{"formula": "AuSnAs", "sg": "C2, monoclinic", "case": "(100) facet, 13.3 Å thick film", "xc": "r2SCAN meta-GGA", "work function φ [eV]": 5.0}
{"formula": "FeCo4Ni4", "sg": "I4/mmm, tetragonal", "case": "(001) facet, 6.9 Å thick film", "xc": "DFT-LDA", "work function φ [eV]": 4.7}
{"formula": "NbP2", "sg": "C2/m, monoclinic", "case": "(010) facet, 6.5 Å thick film", "xc": "vdW-DF3-opt2", "remark": "doubtful", "work function φ [eV]": 4.8}
{"formula": "Nb6C5N", "sg": "P-31m, trigonal", "case": "(10-10) facet, 9.2 Å thick film", "xc": "r2SCAN meta-GGA", "work function φ [eV]": 4.1}
{"formula": "CrP2", "sg": "C2/m, monoclinic", "case": "(100) facet, 7.1 Å thick film", "xc": "MS1", "work function φ [eV]": 4.6}
{"formula": "V2Pd5", "sg": "C2/c, monoclinic", "case": "(100) facet, 12.1 Å thick film", "xc": "HSE06 hybrid DFT", "remark": "doubtful", "work function φ [eV]": 4.2}
{"formula": "Ir2Rh", "sg": "P4/mmm, tetragonal", "case": "(101) facet, 10.5 Å thick film", "xc": "SG4", "work function φ [eV]": 4.8}
{"formula": "SrPuO4", "sg": "R-3m, rhombohedral", "case": "(11-20) facet, 7.8 Å thick film", "xc": "MS-B86bl", "remark": "doubtful", "work function φ [eV]": 3.6}
{"formula": "VW2CN2", "sg": "P-6m2, hexagonal", "case": "(11-20) facet, 8.5 Å thick film", "xc": "HSE06 hybrid DFT", "work function φ [eV]": 4.9}
{"formula": "TiFeSi", "sg": "Pnma, orthorhombic", "case": "(010) facet, 5.8 Å thick film", "xc": "vdW-DF3-opt2", "work function φ [eV]": 4.8}
{"formula": "CaMgAu2", "sg": "P4/mmm, tetragonal", "case": "(110) facet, 12.1 Å thick film", "xc": "TM", "work function φ [eV]": 3.4}
{"formula": "Ta5Se2", "case": "sheet", "xc": "MS0", "work function φ [eV]": 3.9}
{"formula": "Nb4AlC2P", "sg": "P-6m2, hexagonal", "case": "(11-20) facet, 4.8 Å thick film", "xc": "DFT-LDA", "work function φ [eV]": 3.9}
{"formula": "Ir5Rh4", "sg": "Immm, orthorhombic", "case": "(001) facet, 22.8 Å thick film", "xc": "HSE06 hybrid DFT", "work function φ [eV]": 5.6}
{"formula": "Zr3Sn", "sg": "Cmcm, orthorhombic", "case": "(001) facet, 5.1 Å thick film", "xc": "MGGAC", "work function φ [eV]": 4.1}
{"formula": "PdNi4", "sg": "I4/m, tetragonal", "case": "(110) facet, 8.0 Å thick film", "xc": "HSE06 hybrid DFT", "remark": "doubtful: the run may have ended in a false, metastable or unconverged electronic or spin state", "work function φ [eV]": 4.1}
{"formula": "Au2Al", "sg": "Fm-3m, cubic", "case": "(110) facet, 17.0 Å thick film", "xc": "optPBE-vdW", "work function φ [eV]": 4.8}
{"formula": "YPdAs", "sg": "Pnma, orthorhombic", "case": "(100) facet, 13.9 Å thick film", "xc": "HISS+SOC", "work function φ [eV]": 2.6}
{"formula": "CaPd4P2", "sg": "P4_2/mnm, tetragonal", "case": "(001) facet, 5.5 Å thick film", "xc": "r2SCAN meta-GGA", "work function φ [eV]": 4.0}
{"formula": "TiNiAl2", "sg": "P3m1, trigonal", "case": "(11-20) facet, 7.0 Å thick film", "xc": "r2SCAN meta-GGA", "work function φ [eV]": 3.7}
{"formula": "RuFeAl2", "sg": "Fm-3m, cubic", "case": "(110) facet, 4.1 Å thick film", "xc": "DFT (PBEsol)", "work function φ [eV]": 4.6}
{"formula": "BaZn2InSn", "sg": "P4/nmm, tetragonal", "case": "(100) facet, 4.6 Å thick film", "xc": "HSE06 hybrid DFT", "work function φ [eV]": 3.4}
{"formula": "AuAg5Zn6", "sg": "C2/m, monoclinic", "case": "(100) facet, 13.5 Å thick film", "xc": "SG4", "remark": "doubtful: the k-mesh, or the interpolation on it, may be too coarse", "work function φ [eV]": 4.6}
{"formula": "PtPd2Cu", "sg": "Cmcm", "case": "(001) surface, 7.6 Å film", "xc": "r2SCAN meta-GGA", "work function φ [eV]": 5.2}